Computed values

Task: estimate the TASK result for U-site Nb in Na4 O5 U1 (space group No. 87) (1-in-4 replacement).
Answer: total spin moment per cell 1 μB and maximum atom-resolved spin moment 0.205 μB

Task: estimate the r²SCAN result for a neutral In-site vacancy (site 3 of 7) in ordered In0.875Al0.125N (space group No. 156) (supercell size: 48 atoms).
Answer: total spin moment per cell 3 μB and maximum atom-resolved spin moment 0.586 μB

Q: What does PBEsol give for Si-site Mo in Mg2 O4 Si1 (space group No. 36) (1-in-6 replacement)?
A: The total spin moment per cell is 2 μB.

Q: What does r²SCAN+D3(BJ)-ATM give for N-site C (5-fold site) in Ca2 N3 Nb1 (space group No. 36) (doped with 8.33% carbon)?
A: The total spin moment per cell is 1 μB and the maximum atom-resolved spin moment is 0.472 μB.

Task: estimate the r²SCAN result for a neutral N vacancy in NiN2S2 (space group C2/m) (35-atom cell) (remark: doubtful: the moment doesn't fit the electron count, so bands are partly filled on this k-mesh).
Answer: total spin moment per cell 0.556 μB and maximum atom-resolved spin moment 0.120 μB

Q: What does r²SCAN+rVV10 give for a neutral Li interstitial in Cs2RbFeF6 (space group Fm-3m) (30-atom cell)?
A: The total spin moment per cell is 14 μB and the maximum atom-resolved spin moment is 4.067 μB.

Task: estimate the PBEsol result for Sn-site Bi in S7 Se1 Sn3 Ti1 (space group No. 160) (1-in-6 replacement) (remark: doubtful).
Answer: total spin moment per cell 0.465 μB and maximum atom-resolved spin moment 0.032 μB

Task: estimate the r²SCAN result for a neutral Au vacancy in K3AuSn4 (space group Pmmn) (32-atom cell) (remark: doubtful).
Answer: total spin moment per cell 0.134 μB and maximum atom-resolved spin moment 0.045 μB

Task: estimate the PBEsol result for Ta-site Na (3-fold site) in Ba5 O15 Ta4 (space group No. 164) (1-in-4 replacement).
Answer: total spin moment per cell 2 μB and maximum atom-resolved spin moment 0.583 μB

Task: estimate the r²SCAN result for Ba substituting for Y (site 1 of 2) in hexagonal YGaO3 (space group P63cm) (1 in 6).
Answer: total spin moment per cell 1 μB and maximum atom-resolved spin moment 0.281 μB

Q: What does r²SCAN give for Mg-site Au (site 2 of 2) in clinoenstatite-type MgGeO3 (doped with 12.5% gold)?
A: The total spin moment per cell is 1 μB and the maximum atom-resolved spin moment is 0.521 μB.

Task: estimate the optPBE-vdW result for Te-site Ge in B3 MgTe (1-in-16 replacement).
Answer: total spin moment per cell 1.998 μB and maximum atom-resolved spin moment 0.524 μB

Task: estimate the rev-vdW-DF2 result for Al-site Hg in delafossite AgAlO2 (space group No. 166) (1-in-7 replacement).
Answer: total spin moment per cell 0.996 μB and maximum atom-resolved spin moment 0.135 μB

Task: estimate the PBEsol result for a neutral P interstitial in SrGeP2O8 (space group C2/c) (48-atom cell).
Answer: total spin moment per cell 1 μB and maximum atom-resolved spin moment 0.160 μB

Task: estimate the r²SCAN+D4 result for a neutral F-site vacancy in F1 O1 P1 (space group No. 4) (supercell size: 36 atoms).
Answer: total spin moment per cell 1 μB and maximum atom-resolved spin moment 0.200 μB

Q: What does HLE17 give for the neutral Cu interstitial in tetragonal CsAgCl2 (supercell size: 32 atoms) (remark: doubtful: the moment doesn't fit the electron count, so bands are partly filled on this k-mesh)?
A: The total spin moment per cell is 0.501 μB and the maximum atom-resolved spin moment is 0.031 μB.

Task: estimate the r²SCAN result for a neutral native O interstitial in O6 Ru1 Sc1 Sr2 (space group No. 148) (supercell size: 30 atoms) (remark: not the ground state).
Answer: total spin moment per cell 9 μB and maximum atom-resolved spin moment 1.733 μB

Q: What does TASK give for Si-site Yb (site 1 of 2) in keatite (SiO2) (1-in-12 replacement)?
A: The total spin moment per cell is 2 μB and the maximum atom-resolved spin moment is 1.007 μB.

Q: What does vdW-DF-C09 give for a neutral Se-site vacancy in Co1 K5 O2 Se1 (space group No. 123) (supercell size: 36 atoms)?
A: The total spin moment per cell is 8 μB and the maximum atom-resolved spin moment is 1.664 μB.

Task: estimate the optB86b-vdW result for Mo substituting for Mg (4-fold site) in Mg3BN3 (space group P63/mmc) (1 in 24).
Answer: total spin moment per cell 2 μB and maximum atom-resolved spin moment 1.161 μB

Q: What does r²SCAN give for a neutral Li-site vacancy in Li1 O6 Sr3 Ta1 (space group No. 167) (supercell size: 44 atoms)?
A: The total spin moment per cell is 1 μB and the maximum atom-resolved spin moment is 0.120 μB.

Task: estimate the r²SCAN result for S-site Al in Ga1 S1 (space group No. 166) (1-in-26 replacement).
Answer: total spin moment per cell 1 μB and maximum atom-resolved spin moment 0.143 μB

Q: What does PBEsol give for S-site P in ordered Cd0.5Hg0.5C2N2S2 (space group No. 82) (doped with 12.5% phosphorus) (remark: doubtful: it relaxed to a cell whose proportions differ from the given one's by over 8%)?
A: The total spin moment per cell is 1 μB and the maximum atom-resolved spin moment is 0.213 μB.

Q: What does WC give for O-site Br in Ge1 Ni2 O4 (space group No. 227) (1-in-16 replacement)?
A: The total spin moment per cell is 15.04 μB and the maximum atom-resolved spin moment is 1.550 μB.